Computed values

We ran transition-state theory on rev-vdW-DF2//r2SCAN+rVV10 (no better than guessing on published processes) on the initial uptake of triisobutylaluminium with no inhibitor on clean (110) surface of tungsten in comparison with amorphous SiO₂ bearing 4.1 OH per square nanometer (P_prec = 10 Pa) (remark: this method missed its lab check on sticking probabilities; first steps on ideal surfaces, not a film's selectivity; one patch of a glass that a learned potential made; the slab has a lower form; this approach missed its lab check on selectivity; uptake on W(110) may be too high) and found that its decadic logarithm of the uptake rate ratio r(W(110))/r(SiO₂) at 150 °C is 0.0, its decadic logarithm of the uptake rate ratio r(W(110))/r(SiO₂) at 250 °C is 0.0 and its decadic logarithm of the uptake rate ratio r(W(110))/r(SiO₂) at 350 °C is 0.4.